PET-OMAD-S (machine-learned potential) run on 6H-zinc sulfide, starting from P63mc structure 2 finished: total energy with respect to the P63mc structure (form 1) = -0.35 meV per atom
PBE run on β-silicon carbide finished: total energy with respect to the P63mc structure (form 1) = 0.50 meV per atom